First-principles data

Q: What does RPBE on rescaled r²SCAN geometries give for cleavage along a (111) plane doped with Ni at Rh sites in Rh (Fm-3m, #225) (4.0 Ni per nm² or 1 per 4 primitive cells of the plane, neutral cell, cut between atomic planes 2.19 Å apart) (remark: not checked against measurements; may be of another magnetic state)?
A: The W_sep(with Ni) − W_sep(pure) per Ni atom for rigid cleavage is -0.08 eV, the maximum traction under rigid separation (estimated at the r2SCAN peak-traction opening) is 28.8 GPa and the relative change in maximum cleavage stress with respect to the pristine crystal, estimated at the separation where the r²SCAN traction peaks is -3.2 %.